{"compound": "Ca5Au2", "space_group": "P-1", "system": "Hf substituting for Ca (3-fold site), 1 in 20", "method": "r²SCAN", "density of states within about 0.4 eV of the Fermi level [states/eV per atom]": 0.823}
{"compound": "BaPd6Si4", "space_group": "No. 187", "system": "neutral V(Si) (9-fold site), 33 atoms per supercell", "method": "PBEsol", "density of states within about 0.4 eV of the Fermi level [states/eV per atom]": 0.405}
{"compound": "MoMn2Si", "space_group": "No. 12", "method": "HSEsol", "density of states within about 0.4 eV of the Fermi level [states/eV per atom]": 0.170, "shear modulus (Hill average) [GPa]": 176.1, "Young's modulus (Hill average) [GPa]": 442.3, "elastic constant C11 [GPa]": 509.9, "elastic constant C12 [GPa]": 220.5, "elastic constant C13 [GPa]": 171.7}
{"compound": "SrAg2Al2", "space_group": "No. 67", "system": "Cd(Al) (4-fold site), substitution level 1/12", "method": "optB88-vdW", "density of states within about 0.4 eV of the Fermi level [states/eV per atom]": 0.499}
{"compound": "Y5Bi4Se", "space_group": "No. 87", "system": "neutral V(Y) (next to 5 Bi and 1 Se), 30 atoms per supercell", "method": "MGGAC", "density of states within about 0.4 eV of the Fermi level [states/eV per atom]": 0.133}
{"compound": "Ti2Rh6B", "space_group": "No. 225", "system": "neutral V(Ti), 36 atoms per supercell", "method": "r²SCAN", "density of states within about 0.4 eV of the Fermi level [states/eV per atom]": 0.611}
{"compound": "ordered Ta0.5Nb0.5As0.125P0.875", "space_group": "No. 8", "system": "Hf(Ta) (site 2 of 4), substitution level 1/8", "method": "WC", "density of states within about 0.4 eV of the Fermi level [states/eV per atom]": 0.350}
{"compound": "Sc3Ru2Au", "space_group": "No. 123", "method": "LDA", "density of states within about 0.4 eV of the Fermi level [states/eV per atom]": 0.454}
{"compound": "Nb6WAl", "space_group": "No. 200", "system": "neutral V(W), 32 atoms per supercell", "method": "HSEsol", "density of states within about 0.4 eV of the Fermi level [states/eV per atom]": 0.733}
{"compound": "Ti2NbGe2", "space_group": "P4/mbm", "system": "neutral Nb-on-Ti antisite, 40-atom cell", "method": "vdW-DF-cx", "density of states within about 0.4 eV of the Fermi level [states/eV per atom]": 0.529}
{"compound": "V2HfTa2C5", "space_group": "No. 160", "system": "neutral v(Hf), 40 atoms per supercell", "method": "HSE06", "density of states within about 0.4 eV of the Fermi level [states/eV per atom]": 0.232}
{"compound": "ordered Mg0.75Cd0.25Pt", "space_group": "No. 69", "method": "BLYP", "density of states within about 0.4 eV of the Fermi level [states/eV per atom]": 0.232}
{"compound": "Ta5Mo3", "space_group": "No. 123", "system": "neutral V(Ta) (site 3 of 3), 32 atoms per supercell", "method": "HSE06", "density of states within about 0.4 eV of the Fermi level [states/eV per atom]": 0.789}
{"compound": "LaY2InO", "space_group": "P4/mmm", "system": "neutral B interstitial, 30-atom cell", "method": "PBEsol", "density of states within about 0.4 eV of the Fermi level [states/eV per atom]": 0.607}
{"compound": "hexagonal Pd2Ge", "space_group": "No. 189", "system": "Al(Pd) (4-fold site), with 5.56% aluminum", "method": "r²SCAN", "density of states within about 0.4 eV of the Fermi level [states/eV per atom]": 0.209}
{"compound": "Sc5Al3", "space_group": "No. 123", "system": "neutral Sc(Al) (site 1 of 2), 32 atoms per supercell", "method": "r²SCAN", "density of states within about 0.4 eV of the Fermi level [states/eV per atom]": 0.897}